Computed values

With HSE06, we obtain for Cs2ThBr3Cl2I in Fmm2 a theoretical VBM–CBM gap of 4.7 eV. With PBEsol+SOC, we obtain for Al2Se3 in R-3c (on the lattice of Cr2Se3) a theoretical smallest direct gap of 1.430 eV. Experiment gives unstrained Al2Se3 (defect wurtzite, P63mc) a band gap of 3.1 eV (300 K). Calculations on CGe6Si in R3m (+0.5% uniaxial strain along [0001]) with HISS yield an atomic volume of 19 Å^3/atom. With HSE06, we obtain for Sr4Au4Bi3Sb in P-43m (remark: doubtful) an average DOS within approximately ±0.4 eV of the Fermi level of 0.065 states/eV per atom.